Computed values

Within r2SCAN on r2SCAN+rVV10 geometries, a Mo atom (in Cl3HMoO2; bonded to 2 O and 3 Cl, and to O of the surface) of the adsorbed product of the step O-MoCl4* + H2O2 → O-MoCl3(OOH)* + HCl (earlier: MoCl5 binds at O-H and loses Cl as HCl) on α-cristobalite SiO₂ (101) with silanol number α_OH = 4.9 nm⁻² (single silanols) (surface concentration Γ = 0.61 nm⁻²) (remark: the product may have lower forms) is found to have a Bader charge of Mo (ground state) of 2.28 e, a Bader charge of Mo (with the core hole, counting its charge) of 1.99 e, a local spin moment of Mo (ground state) of 0.82 μB, a local spin moment of Mo (with the core hole) of 0.72 μB and an adsorbate's gain of Bader electrons with the core hole (which overstates the charge transfer) of 0.37.
amorphous ZrSiO₄ with one added Mo atom (net charge 0, mean of the cells) was studied in DFT-r2SCAN (remark: a learned potential made the glass; charge or spin leaves the guest in some cells), where its Bader charge of Mo (at the transition state of migration) equals 0.89 e, its net spin moment (at the transition state of migration) equals 2 μB, its distance from Mo to its nearest atom (at the transition state of migration) equals 2.06 Å and its strain energy of the glass (at the transition state of migration) equals 1.68 eV.
Within DFT-r2SCAN, amorphous Ta₃N₅ with one added Mo atom (net charge 0, mean of the cells) (remark: a learned potential made the glass; charge or spin leaves the guest in some cells) is found to have a Bader charge of Mo (at the start of migration) of 1.56 e, a net spin moment (at the start of migration) of 0.0 μB, a distance from Mo to its nearest atom (at the start of migration) of 2.02 Å and a strain energy of the glass (at the start of migration) of 3.17 eV.
an extra Mo atom in amorphous CaMgSi2O6 (charge +3, mean over cells) was studied in DFT-r2SCAN (remark: a learned potential made the glass), where its Bader charge of Mo (at the start of migration) equals 1.92 e, its net spin moment (at the start of migration) equals 3 μB, its distance from Mo to its nearest atom (at the start of migration) equals 2.08 Å and its strain energy of the glass (at the start of migration) equals 6.21 eV.
Within DFT-r2SCAN, amorphous TeO₂ with one added Mo atom (net charge 0, mean of the cells) (remark: a learned potential made the glass; a saddle is unconfirmed) is found to have a Bader charge of Mo (at the transition state of migration) of 2.70 e, a net spin moment (at the transition state of migration) of 0.0 μB, a distance from Mo to its nearest atom (at the transition state of migration) of 1.71 Å and a strain energy of the glass (at the transition state of migration) of 17.12 eV.
A surface Mo atom (bonded to 10 Mo, and to N and Mo of the adsorbate; 0.1 Å above the adsorbate-free surface's top heavy atom; one of 2 alike) beside intact adsorbed Mo(NtBu)2(NMe2)2 on pristine Mo(110) (surface concentration Γ = 0.65 nm⁻²) was studied in r2SCAN on r2SCAN+rVV10 geometries (remark: at best metastable, as a reacted form is lower), where its Bader charge of Mo (ground state) equals 0.26 e and its Bader charge of Mo (with the core hole, counting its charge) equals -0.21 e.
Within DFT-r2SCAN, an interstitial Mo atom in amorphous hydrogenated silicon carbonitride, a-SiCN:H, containing 21 at.% H (defect charge +4, energetically preferred site of each cell, arithmetic mean over cells) (remark: the glass is a bond-switching model; the guest binds to a flaw of the glass in some cells) is found to have a Bader charge of Mo of 1.69 e and a net spin moment of 1 μB.
Within DFT-r2SCAN, substitutional Mo on the Rh site in cubic RhAl (Pm3̄m, cubic) is found to have a Bader charge of Mo of -2.20 e, a magnetic moment of Mo of 0 μB, a relaxation volume of 3.2 Å³, a shortest Mo-Al distance of 2.57 Å and a shortest Mo-Rh distance of 3.04 Å.
Within r2SCAN on r2SCAN+rVV10 geometries, a Mo atom (in F6Mo; bonded to 6 F, and to O of the surface) of reacted MoF6 (turned into F6MoO (with O from the slab, on Zn)) on hydroxylated wurtzite ZnO(101̄0) with 3.0 terminal OH, 3.0 bridging OH and 3.0 H₂O per nm² (surface concentration Γ = 0.75 nm⁻²) (remark: other products may be lower) is found to have a Bader charge of Mo (ground state) of 3.01 e.
amorphous As₂Se₃ with one added Mo atom (net charge 0, mean of the cells) was studied in DFT-r2SCAN (remark: a learned potential made the glass; a saddle is unconfirmed), where its Bader charge of Mo (at the transition state of migration) equals 1.13 e, its net spin moment (at the transition state of migration) equals 0.0 μB, its distance from Mo to its nearest atom (at the transition state of migration) equals 2.35 Å and its strain energy of the glass (at the transition state of migration) equals 4.47 eV.
Within r2SCAN on r2SCAN+rVV10 geometries, a Mo atom (bonded to 2 O and 2 Cl, and to O of the surface) of intact adsorbed MoO2Cl2 on hydroxylated monoclinic HfO2(001), with 7.6 bridging OH per nm² (coverage 0.95 per nm²) (remark: less sure, as electrons probably drifted into a level that the hole pulls down) is found to have a Bader charge of Mo (with the core hole, counting its charge) of 2.25 e and an adsorbate's gain of Bader electrons with the core hole (which overstates the charge transfer) of 0.43.
an extra Mo atom in amorphous Ge2As3Se5 (charge 0, mean over cells) was studied in DFT-r2SCAN (remark: a learned potential made the glass; the guest binds to a flaw of the glass in some cells), where its Bader charge of Mo (at the start of migration) equals 1.11 e, its net spin moment (at the start of migration) equals 1 μB, its distance from Mo to its nearest atom (at the start of migration) equals 2.51 Å and its strain energy of the glass (at the start of migration) equals 3.59 eV.